First-principles data

| crystal | symmetry | system | theory | E_vac − E_VBM [eV] |
|---|---|---|---|---|
| BiRhTeO6 | P-31c | (0001) surface | r²SCAN | 4.56 |
| LiMg6InTe8 (010) surface | Imm2, orthorhombic | - | r2SCAN+rVV10 | 5.72 |
| aluminum selenide (010) surface | Cc, monoclinic | - | r²SCAN | 5.91 |
| scandium disilicate (001) surface | P-1, triclinic | - | r²SCAN | 7.51 |
| Ga2GeS (110) surface | I-42d, tetragonal | - | r²SCAN | 5.13 |
| KSc3O5 (001) surface | Pnma, orthorhombic | - | r2SCAN+rVV10 | 5.66 |
| Sr2CaMg4Be2N6 (010) surface | Cm, monoclinic | - | r²SCAN | 3.56 |
| wurtz-kesterite copper zinc silicon sulfide (010) surface | - | - | r²SCAN | 5.25 |
| YAl3C3 (011) surface | Pnma, orthorhombic | - | r2SCAN+rVV10 | 4.01 |
| Ra3GaN3 | Pnma | (011) surface | r²SCAN | 1.90 |
| Li3Ag2AuGa4Al2O12 (001) surface | Cmcm, orthorhombic | - | r²SCAN | 2.74 |
| Ba3TiO5 (101) surface | P4/ncc, tetragonal | - | r²SCAN | 4.18 |
| LuAu7Sc6O14 (11-20) surface | P6_3/m, hexagonal | - | r²SCAN | 5.03 |
| K3InAs2 | Ibam | (100) surface | r2SCAN+rVV10 | 2.46 |